Al at the (112̄1)[11̄00] symmetric tilt grain boundary in hcp Ru, substituted for Ru, areal solute concentration 1.19 atoms/nm² by PBEsol + Landauer transport (remark: the same calculation in r2SCAN missed its lab check on pure metals' clean boundaries; may not be converged) => RA_doped − RA_clean 0.093 fΩ m², Sharvin-corrected specific resistance 0.490 fΩ m², mean electron reflectivity 43.3 %, areal Landauer conductance 0.8841 ×10¹⁵ S/m²
IGZO (InGaZnO₄) (space group P2/m), complex of Al on the Zn site and an In vacancy defect (AlZn–VIn), Ga and Zn ordered in rows, charge -2, on the In site with 6 O at 2.15 to 2.21 Å, atom: Al with 4 O at 1.75 to 1.83 Å, part of the defect by r²SCAN => QTAIM atomic charge of Al in the ground state 2.49 e
a-Si₃N₄ with 4.3 NH₂/nm² and 4.3 NH/nm², reaction N-H* + MoCl5 → N-MoCl4* + HCl, 1.16 nm² periodic slab model by r²SCAN+rVV10 (remark: this method missed its lab check on barriers; its edge-sharing tetrahedra may be unusually reactive; one patch of a glass that a learned potential made; the slab has a lower form) => transition-state energy referenced to the reactants at infinite separation -1.00 eV
near-interface C dangling bond with three Si back-bonds at SiO₂/4H-SiC(112̄0), 0.8 Å into the 4H-SiC from interface 2, total charge 0, reaction: C• + H2 → C-H + H by r²SCAN + harmonic transition-state theory (remark: one path at one site in one model; only H's modes are counted; no tunnelling; the same calculation in HSE06 missed its lab check) => forward H/D kinetic isotope effect at 125 °C 3.6, forward H/D kinetic isotope effect at 400 °C 2.6, kinetic isotope effect on the reverse rate constant, k_H/k_D, at 125 °C 2.5, kinetic isotope effect on the reverse rate constant, k_H/k_D, at 400 °C 2.0
Ga₂O₃ in the amorphous state, Ga atom (bonded to 4 O; 2.75 Å from the defect) at an O vacancy holding two H (charge +2; as one H on metal and a hydroxyl; the missing O was bonded to 3 Ga; nearest metals Ga at 1.8 Å, Ga at 1.8 Å, Ga at 2.6 Å, Ga at 3.1 Å and Ga at 3.5 Å) by LAK on r²SCAN geometries (remark: such values missed their lab check; a learned potential made the glass) => ⁷¹Ga quadrupole coupling C_Q (eQV_zz/h) -32.4 MHz
m-zirconium oxide, O vacancy defect (VO), charge +1, spin 1/2, on the O site with 3 Zr at a mean 2.09 Å, about C1 symmetry, nucleus: Zr with 6 O at 2.04 to 2.26 Å, with the most spin by PBEsol on HSE06 geometries (remark: hardly checked against measurements for such a metal; the orbital term is left out, and may be large; the isotropic part lacks core polarization) => Zr-91 spin-dipolar hyperfine constant A_dip (A∥ = A_iso + 2A_dip) -13.3 MHz
ZrCu₂Cd (space group Fm3̄m), r2SCAN-relaxed structure by GGA-PBEsol => average carrier speed at the Fermi level 5.71 ×10⁵ m/s
adsorbate-free Si(001)-(2x1), band of the antisymmetric Si-H stretch of SiH3 bonded to Sn (one mode per cell) at the reacting site after the step SiH4(g) → SiH3* + H* (at the two atoms of one dimer (bare Si and bare Sn)), slab model with a cell area of 2.4 nm² by GGA-PBEsol (remark: the product may have lower forms) => avg. bond length (stretching bonds) 1.497 Å